The initial uptake of MoO2Cl2 with no inhibitor on bare tetragonal W2N(001), of the β-Mo2N type versus amorphous HfO2 with 6.7 OH per nm² (precursor at 10 Pa) was studied in transition-state theory on optB88-vdW//r²SCAN+rVV10 (no better than guessing on published processes) (remark: r2SCAN+rVV10 missed its lab check on sticking probabilities; first steps on ideal surfaces, not a film's selectivity; one patch of a glass that a learned potential made; the slab has a lower form; this approach missed its lab check on selectivity; uptake on W2N(001) may be too high), where its orders of magnitude in uptake-rate ratio, W2N(001) over HfO2, at 250 °C equals 0.0, its orders of magnitude in uptake-rate ratio, W2N(001) over HfO2, at 400 °C equals 0.0 and its orders of magnitude in uptake-rate ratio, W2N(001) over HfO2, at 550 °C equals 0.1.